As measured, NiAl3 (ε, Pnma) has a formation enthalpy of -150.7 kJ/mol. At the r²SCAN level, tetragonal NiAl3 (nickel trialuminide) (P4_2/n) shows an E_f of -0.37 eV/atom.

According to r²SCAN, hexagonal MgCo6Ge6 (P6/mmm) has an unscreened Drude ħω_p of 3.89 eV, a lowest principal unscreened plasma frequency of 1.92 eV, a solar absorptivity of the opaque material of 47 %, a luminous transmittance of a 10 nm thick film of 31 % and a mean imaginary dielectric constant ε₂ due to interband transitions at wavelengths of 800 to 2500 nm of 21.

At the r²SCAN+U+rVV10 level, trigonal KCrVBr6 (P-31c) shows a magnetization M of 0.67 Bohr magnetons per atom.

At the r²SCAN level, hexagonal Zr2Fe3Ni (P6_3/mmc) shows a V/N of 14.6 Å3/atom.

According to r²SCAN, trigonal La2PtAl6 (P-3m1) has a shear modulus of 31.4 GPa, an elastic modulus of 83.0 GPa, a Poisson ratio of 0.32, a ρ of 5.68 g/cm³, a K of 76.3 GPa and a universal elastic anisotropy (AU) of 0.64.

At the r²SCAN level, tetragonal La2Ag (I4/mcm) shows a DOS(EF) of 1.17 per eV per atom.

At the r²SCAN level, Co2PtS4 (Fd-3m) shows a closest Co–S contact distance of 2.25 angstrom and a closest Pt–S contact distance of 2.29 angstrom.

According to r²SCAN, monoclinic Ta6NbW3 (P2_1/m) has a maximum ρλ over the transport axes of 9.43 ×10⁻¹⁶ Ω m².